crystal; space group; case; theory; remark; result
crystalline RhF6; -; molecular crystal, space group Pnma, 4 formula units per primitive cell, hypothetical packing copied from the Ir analogue; r²SCAN-D4//rev-vdW-DF2; "the same calculation in rev-vdW-DF2 missed its lab check on differences between like compounds; melting and decomposition are ignored"; "log10 of the vapor pressure in Pa (-150 °C) -5.1; log10 of the vapor pressure in Pa (-100 °C) 0.2; log10 of the vapor pressure in Pa (-50 °C) 3.1; log10 of the vapor pressure in Pa (25 °C) 5.5; sublimation temperature at a vapor pressure of 1 Torr 203 K"
aqueous GeH3-H + H2O reaction (Ge-H cleavage); -; direct mechanism in pure water, no adduct, 3 extra explicit H2O; ωB97M-V/C-PCM//B3LYP-D4; "this method missed its lab check; ωB97M-V's barriers for Ge and SiGe are far above those from measured etch rates"; "Gibbs energy barrier at 25 °C (largest rise from the reactants or any minimum reached first) 197.1 kJ/mol; log10 of the Eyring rate per bond in s⁻¹ (25 °C, in pure water) -21.7"
hexagonal GaN; -; B atom occupying a Ga lattice site neighboring a B atom occupying a Ga lattice site (B_Ga–B_Ga), charge +1, spin 1/2, about C1 symmetry, nucleus: B with 3 N at 1.52 to 1.53 Å, part of the defect, 2.92 Å from the atom with the most spin; HSE06; in a test radical the isotropic part was over 25% off the all-electron value; "principal ¹¹B hyperfine value (smallest in size) -0.94 MHz; principal ¹¹B hyperfine value (middle in size) -1.04 MHz; principal ¹¹B hyperfine value (largest in size) 1.14 MHz; core-polarization part of the isotropic ¹¹B hyperfine coupling 0.53 MHz"
yttrium- and molybdenum-doped TiO2 anatase (2 Y and 1 Mo in place of titanium in 8 formula units); -; most stable configuration found, fully relaxed cell, P1 symmetry, ideal anatase axes with a ≤ b; PBEsol; "not checked against measurements; the anatase cell is partly reconstructed; includes local shifts around the defects"; "mean polar displacement of Ti along a 0.003 Å; mean polar displacement of Ti along b 0.125 Å; mean polar displacement of Ti along c 0.011 Å"
zinc-blende GaAs; F-43m; interstitial Li, charge +1; HSE06; -; on-site force constant of Li (in any direction) 3.3 eV/Å²
amorphous phase of InGaZnO4 (3 K/ps quench); -; "O atom (neighbours Ga at 1.79 Å (which has 3 O), Ga at 1.88 Å (5 O), In at 2.26 Å (6 O); 3.21 Å from the defect) at an O vacancy (charge +1; the missing O was bonded to 2 Ga and 2 Zn; nearest metals Ga at 1.8 Å, Zn at 2.0 Å, Zn at 2.3 Å, Ga at 2.4 Å and Ga at 3.6 Å)"; LAK on r²SCAN geometries; "a learned potential made the glass; this form is never the stable one in HSE06"; "net s spin on the atom (in its PAW sphere) 0.006 electrons; net p spin on the atom (in its PAW sphere) 0.052 electrons"
an O vacancy with added 2 H near the interface of amorphous HfO2 on amorphous In2O3; -; 1.3 Å into the amorphous In2O3 from interface 1; r2SCAN; "one site in one model; a nearby site is lower; a lower state of another sort isn't counted; a lower structure may be missing; the passivant doesn't stay bonded at the defect; not checked against measurements"; passivation reaction energy (negative if exothermic) exchanging atoms with H2 molecules (Fermi level at mid-gap of amorphous In2O3) -2.35 eV
amorphous SiO2 with 4.1 OH per nm²; -; "C atom (in a molecule with no bond to the surface; bonded to H, N and C; one of 2 alike) of intact adsorbed pyridine, coverage 0.69 per nm²"; PBEsol ΔSCF on r²SCAN+rVV10 geometries; "not checked against measurements; one small patch, and a learned potential made the glass; the surface is metastable, as it has a lower form"; core-level C 1s binding-energy shift (relative to C bonded to H, N and C in gaseous pyridine) -0.10 eV
atomic H adsorbed on Ru(0001), with a full layer of H in fcc hollows; -; coverage 0.99 per nm²; RPA@PBEsol//r²SCAN+rVV10; not checked against measurements; adsorption energy (negative if bound) -1.98 eV
SiClI3 adsorbed on Si-terminated ZrSi2(021) (axes c < a < b); -; -; rev-vdW-DF2; some starts fell apart, so it may be short-lived; "shortest bond from adsorbate I to surface Zr 3.16 Å; Cl-Si bond length within the adsorbate 2.08 Å; longest Si-I bond length within the adsorbate 2.66 Å"
gas-phase dissociation BMe2(OAc)⁻ → BMe(OAc) + CH3⁻; -; -; ωB97M-V//ωB97X-D3(BJ); "not checked against measurements; the ion is at best metastable; a dipole-bound anion wouldn't show in this basis"; dissociation energy at 0 K 3.13 eV
amorphous MgSiO3; -; reaction Mg-O + H2O → Mg-OH + H-O of one molecule with one Mg-O bond, lowest found in a search over such bonds; rev-vdW-DF2 on r²SCAN+rVV10 geometries; "the same calculation in r2SCAN+rVV10 missed its lab check on reaction energies; a learned potential made the glass; the search is unsure in glasses with a metal; the attacked bond doesn't fully break"; reaction energy (from the free gas and the empty glass, negative if favourable) -0.83 eV